{"compound": "monoclinic Co₃FePt(010) slab", "space_group": "P2₁/m", "system": "3.6 Å film", "method": "PBEsol", "magnetization M [μB/atom]": 1.74}
{"compound": "hexagonal Fe₆Ge₂Si(10-10) slab", "space_group": "P-62m", "system": "11.2 Å film", "method": "HSE06", "magnetization M [μB/atom]": 1.70}
{"compound": "monoclinic FeLiO₆Sn₂", "space_group": "C2/c", "method": "TASK", "remark": "not the ground state", "magnetization M [μB/atom]": 0.50}
{"compound": "CrAl8", "space_group": "I4/mmm", "system": "(001) surface, 3.9 Å film", "method": "HSE06", "magnetization M [μB/atom]": 0.46}
{"compound": "tetragonal AuFePt₂", "space_group": "P4/mmm", "method": "v2-sregTM", "magnetization M [μB/atom]": 0.91}
{"compound": "cubic terbium hexaboride(111) slab", "space_group": "Pm-3m", "system": "7.1 Å film", "method": "PBEsol+SOC", "magnetization M [μB/atom]": 0.84}
{"compound": "tetragonal CuNi₂", "space_group": "I4₁/amd", "method": "HSE06", "magnetization M [μB/atom]": 0.46}
{"compound": "RhNi4", "space_group": "I4/mmm", "system": "(101) surface, 10.0 Å film", "method": "PBEsol", "magnetization M [μB/atom]": 0.65}
{"compound": "tetragonal CoIr₅Rh₄(110) slab", "space_group": "P4/mmm", "system": "7.6 Å film", "method": "PBEsol", "magnetization M [μB/atom]": 0.18}
{"compound": "CoCuRu", "system": "(10-10)-oriented film, about 9 Å thick, with Pt for the outermost Cu", "method": "HISS", "magnetization M [μB/atom]": 1.17}
{"compound": "monoclinic Ag₂O₅Pr₂", "space_group": "C2/m", "method": "PBEsol", "magnetization M [μB/atom]": 0.36}
{"compound": "GdPtSi", "system": "(110) film, about 7 Å thick, with Ni for the outermost Pt", "method": "HSEsol", "magnetization M [μB/atom]": 2.48}
{"compound": "Ba₃Cu₂O₅", "system": "(010)-oriented film, about 8 Å thick (on the ordered crystal's own axes), with Pb for the outermost Ba", "method": "PBEsol", "magnetization M [μB/atom]": 0.05}
{"compound": "monoclinic CuGdS₂", "space_group": "P2₁/c", "method": "r2SCAN", "magnetization M [μB/atom]": 1.75}
{"compound": "tetragonal Ni₈Sb", "space_group": "I4/mmm", "method": "r2SCAN", "magnetization M [μB/atom]": 0.43}
{"compound": "rhombohedral CrMgO₃(0001) slab", "space_group": "R-3", "system": "9.1 Å film", "method": "LDA", "magnetization M [μB/atom]": 0.40}
{"compound": "tetragonal FeRh₄(001) slab", "space_group": "I4/mmm", "system": "9.2 Å film", "method": "r2SCAN", "remark": "not the ground state; doubtful", "magnetization M [μB/atom]": 0.37}
{"compound": "monoclinic Ag₃Co₂Cu₃", "space_group": "C2/m", "method": "vdW-DF2", "magnetization M [μB/atom]": 0.38}
{"compound": "rhombohedral InNiO₃(11-20) slab", "space_group": "R3c", "system": "7.8 Å film", "method": "r2SCAN+rVV10", "magnetization M [μB/atom]": 0.20}
{"compound": "rhombohedral FeIr₂Pd(11-20) slab", "space_group": "R3m", "system": "6.7 Å film", "method": "r2SCAN", "magnetization M [μB/atom]": 0.84}
{"compound": "Al₃Fe₂Mn", "system": "(101)-oriented film, about 8 Å thick ({310} on the underlying cubic axes), with Ga for the outermost Al", "method": "r2SCAN", "remark": "doubtful: the cell isn't fully relaxed", "magnetization M [μB/atom]": 0.98}
{"compound": "tetragonal BaMnP₂Ru(100) slab", "space_group": "I-4m2", "system": "5.8 Å film", "method": "PBEsol", "magnetization M [μB/atom]": 0.49}
{"compound": "monoclinic CoRh(001) slab", "space_group": "P2/m", "system": "6.3 Å film", "method": "LDA", "magnetization M [μB/atom]": 1.02}
{"compound": "ZrVAg2Ga4", "space_group": "P4mm", "method": "PBEsol", "magnetization M [μB/atom]": 0.11}